zircon-type HfSiO$_4$, defect pair of an oxygen vacancy and boron substituting for silicon (VO–BSi), charge 0, spin 1/2, about Cs symmetry, nucleus: Si with 4 O at 1.62 to 1.63 Å, 3.6 Å from the atom with the most spin / HSE06 (remark: the isotropic part lacks core polarization) / ²⁹Si principal hyperfine coupling constant (smallest in magnitude) -11.5 MHz / ²⁹Si hyperfine parameter A$_2$ (principal values ordered by magnitude) -11.5 MHz / largest-magnitude principal value of the ²⁹Si hyperfine tensor -13.6 MHz
4H-SiC in P6$_3$mc, rhodium substituting for silicon (RhSi), 4H polytype, charge 0, spin 1/2, on the hexagonal site of Si, about Cs symmetry, nucleus: Si with 4 C at 1.84 to 1.89 Å, 3.12 Å from the atom with the most spin, mean of 2 alike / HSE06 (remark: the isotropic part lacks core polarization) / ²⁹Si principal hyperfine coupling constant (smallest in magnitude) 10.7 MHz / ²⁹Si hyperfine parameter A$_2$ (principal values ordered by magnitude) 12.1 MHz / largest-magnitude principal value of the ²⁹Si hyperfine tensor 12.2 MHz
diamond cubic Si in Fd-3m, defect pair of fluorine in an interstitial position and substitutional tellurium (F$_{\mathrm{i}}$–Te$_{\mathrm{Si}}$), charge 0, spin 1/2, about C3v symmetry, nucleus: Si with 4 Si at 2.36 Å, 4.49 Å from the atom with the most spin, mean of 3 alike / HSE06 (remark: the cell is far too small for this state; sensitive to the k-mesh; the isotropic part lacks core polarization) / ²⁹Si principal hyperfine coupling constant (smallest in magnitude) -24.0 MHz / ²⁹Si hyperfine parameter A$_2$ (principal values ordered by magnitude) -24.1 MHz / largest-magnitude principal value of the ²⁹Si hyperfine tensor -24.1 MHz
zinc-blende Si$_{0.5}$Ge$_{0.5}$, defect pair of a silicon vacancy and tin substituting for germanium (VSi–SnGe), an ordered alloy, charge -1, spin 1/2, about Cs symmetry, nucleus: Si with 4 Ge at 2.39 to 2.40 Å, 7.14 Å from the atom with the most spin, mean of 2 alike / HSE06 (remark: sensitive to the k-mesh; the isotropic part lacks core polarization) / ²⁹Si principal hyperfine coupling constant (smallest in magnitude) -3.10 MHz / ²⁹Si hyperfine parameter A$_2$ (principal values ordered by magnitude) -3.28 MHz / largest-magnitude principal value of the ²⁹Si hyperfine tensor -8.43 MHz
alpha-quartz SiO$_2$ in P3$_2$21, osmium substituting for silicon (OsSi), charge -1, spin 3/2, about C2 symmetry, nucleus: Si with 4 O at 1.60 to 1.62 Å, 3.03 Å from the atom with the most spin, mean of 2 alike / HSE06 (remark: the isotropic part lacks core polarization) / ²⁹Si principal hyperfine coupling constant (smallest in magnitude) -2.84 MHz / ²⁹Si hyperfine parameter A$_2$ (principal values ordered by magnitude) -3.62 MHz / largest-magnitude principal value of the ²⁹Si hyperfine tensor -5.46 MHz
sapphire (Al$_2$O$_3$), defect pair of silicon substituting for aluminum and silicon substituting for aluminum (SiAl–SiAl), charge -1, spin 1/2, about C3 symmetry, nucleus: Si with 3 O at 1.79 Å and 1 Si at 2.15 Å, part of the defect and with the most spin / HSE06 (remark: this charge is never the stable one; the isotropic part lacks core polarization) / ²⁹Si principal hyperfine coupling constant (smallest in magnitude) -1275 MHz / ²⁹Si hyperfine parameter A$_2$ (principal values ordered by magnitude) -1275 MHz / largest-magnitude principal value of the ²⁹Si hyperfine tensor -1448 MHz
beta-Si3N4 in P63/m, Ge on Si's site next to Ge on Si's site, charge -1, spin 1/2, about C1 symmetry, nucleus: Si with 4 N at 1.65 to 1.74 Å, 3.02 Å from the atom with the most spin / HSE06 (remark: this charge is never the stable one; the isotropic part lacks core polarization) / ²⁹Si principal hyperfine coupling constant (smallest in magnitude) -36.9 MHz / ²⁹Si hyperfine parameter A$_2$ (principal values ordered by magnitude) -37.0 MHz / largest-magnitude principal value of the ²⁹Si hyperfine tensor -50.0 MHz
ZrSiO4 in I41/amd, P on Si's site next to a vacancy of Si, charge 0, spin 1/2, about Cs symmetry, nucleus: Si with 4 O at 1.62 to 1.64 Å, 3.38 Å from the atom with the most spin / HSE06 (remark: the isotropic part lacks core polarization) / ²⁹Si principal hyperfine coupling constant (smallest in magnitude) -0.51 MHz / ²⁹Si hyperfine parameter A$_2$ (principal values ordered by magnitude) 0.56 MHz / largest-magnitude principal value of the ²⁹Si hyperfine tensor 0.67 MHz